Computed values

- a-InGaZnO4 (6.9 OH/nm²), surface O atom (bonded to Ga and In, and to Zn of the adsorbate; 0.3 Å below the adsorbate-free surface's top heavy atom) beside the adsorbed product of the step O-H* + O-ZnEt* → (O)2Zn* + C2H6 (earlier: ZnEt2 binds at O-H and loses Et as C2H6), θ = 0.86 nm⁻²: r²SCAN+rVV10 (remark: one small patch, and a learned potential made the glass; the surface is metastable, as it has a lower form; the product may have lower forms) d(O–Ga) 1.99 Å, d(O–In) 2.07 Å, O(surface)-Zn(adsorbate) bond distance 1.82 Å